DFT results

Formula  Symmetry  System  Method  Lattice constant a [Å]  Lattice constant c [Å]  Mean distance from the doped site to its 5 nearest neighbours [Å]  Change in volume per atom [%]
Co₂Si₂Zr  I4/mmm  Al-on-Si substitution (AlSi), substitution level 1/10  DFT (PBEsol)  3.720  9.599  2.301  1.004